First-principles data

r2SCAN+rVV10 gives BaAgSb (space group P-6m2, no. 187) a principal component of the electric field gradient at the barium site of -4.16 ×10²¹ V/m², a Ba quadrupolar asymmetry parameter ηQ of 0.00, a size of the Ba NMR quadrupolar coupling CQ of 23.8 MHz, a Ba NQR frequency ν_NQR (highest line) of 11.9 MHz, a principal component of the electric field gradient at the silver site of 19.1 ×10²¹ V/m² and an Ag quadrupolar asymmetry parameter ηQ of 0.00. DFT-r2SCAN predicts that ZnH2P2O7 (space group C2/c, no. 15) has a mh* along b of 4.5 m_e, a hole band mass in a direction inclined at 13° to [100] of 6.6 m_e and an effective hole mass along a direction tilted 13° from the normal to the a–b plane of 15 m_e.